Simulation summary

Task: estimate the TM result for TaWS2Se2 (space group R3m, rhombohedral) (remark: doubtful: the average over energy may be far from the value at the Fermi level itself, and can even change the other way).
Answer: density of states within about 0.4 eV of the Fermi energy 0.358 states/eV per atom

Q: What does GGA-PBEsol give for Si incorporated on the Ga sublattice in ScGaN2 (space group P3m1, trigonal) (1 out of 9) (remark: doubtful)?
A: The total spin moment per cell is 0.295 Bohr magnetons and the largest atomic spin magnetic moment is 0.018 Bohr magnetons.

Task: estimate the r2SCAN meta-GGA result for the neutral O vacancy (site 2 of 4) in MnVP2O8F2 (space group P-1, triclinic) (28-atom simulation cell, with respect to the elemental phases).
Answer: E_form 2.35 eV

Q: What does r2SCAN+D3(BJ)-ATM give for Pt incorporated on the Zn sublattice in cubic zinc sulfide (1 out of 16)?
A: The total spin moment per cell is 2 Bohr magnetons and the largest atomic spin magnetic moment is 0.846 Bohr magnetons.

Task: estimate the DFT-LDA result for a neutral Mo vacancy in SnMoSe4 (space group Cm) (36-atom cell).
Answer: density of states within about 0.4 eV of the Fermi energy 0.400 states/eV per atom

Task: estimate the GGA-PBEsol result for the neutral Te vacancy (next to 2 Nb and 1 Re) in NbReS2Te2 (space group Imm2, orthorhombic) (36-atom simulation cell, with respect to the elemental phases).
Answer: E_form 2.02 eV

Q: What does r2SCAN meta-GGA give for Y5Sc3P8 (space group R-3m, rhombohedral)?
A: The ΔH_f is -1.79 eV/atom.

Q: What does GGA-PBEsol give for K2BaTa3O9 (space group P-3m1)?
A: The density of states within about 0.4 eV of the Fermi energy is 0.144 states/eV per atom.

Task: estimate the r2SCAN meta-GGA result for LiZn3Sc8Ni4 (space group I4/mmm, tetragonal).
Answer: mean atomic volume 17.2 Å3/atom

Task: estimate the mBEEF result for LaAuGa2 (space group R-3m, rhombohedral).
Answer: density of states within about 0.4 eV of the Fermi energy 0.443 states/eV per atom

Q: What does HSE06 hybrid DFT give for the neutral Mo vacancy (next to 8 Mo) in VMo8 (space group I4/mmm, tetragonal) (27 atoms/cell)?
A: The density of states within about 0.4 eV of the Fermi energy is 0.533 states/eV per atom.

Task: estimate the GGA-PBEsol result for a neutral N vacancy (next to 2 In, 3 Sc and 1 Y) in YSc2InN4 (space group P2/m) (32-atom cell, from the pure elements).
Answer: E_form 2.42 eV

Q: What does SOGGA give for V2Pt3Zn (space group P4/mmm, tetragonal) (remark: doubtful: it includes the strain energy of another functional's geometry)?
A: The ΔH_f is -0.59 eV/atom.

Task: estimate the PBEsol+DMFT result for MnGa4 (space group R-3m, rhombohedral).
Answer: long-time d-shell moment in the paramagnet (maximum over sites) 0.657 Bohr magnetons and largest instantaneous d-shell moment m_inst 1.988 Bohr magnetons

Task: estimate the HSE06 hybrid DFT result for the (100) surface of BaIn3Bi (space group I4mm) (9.8 Å film) (remark: doubtful: the cells may differ in a second way, such as a distortion that only some of them made, so their differences needn't come from the stated change).
Answer: density of states within about 0.2 eV of the Fermi energy 0.293 states/eV per atom

Q: What does DFT-LDA give for a (010)-oriented Na2TlAs surface (space group P21/m, monoclinic) (11.3 Å thin film)?
A: The E_vac − E_CBM is 2.88 eV.